DFT results

ordered Ga<sub>0.25</sub>Al<sub>0.75</sub>N [P-43m, cubic], substitutional C on the N site, site fraction 1/16 by PBEsol -> lattice parameter a 4.422 Å, mean distance between the dopant and its 4 nearest neighbours 1.957 Å, relative change in mean atomic volume 1.077 %